1. alpha-silicon nitride, uniaxial [0001] strain of -1.5%, laterally clamped: GFN1-xTB (tight binding) conduction-band effective mass 0.84 m₀ [experiment: Si3N4 (amorphous): electron mass = 0.5 m_e (film, approximate value)]